Computed values

We ran PBEsol on Cs4ZrGeCl12 (R-3m) (remark: without LO-TO splitting) and found that its ω_max(Γ) is 332 cm⁻¹.
We ran PBE on Sr2PbTiO6 (Amm2) and found that its formation energy per atom is -2.3 eV/atom.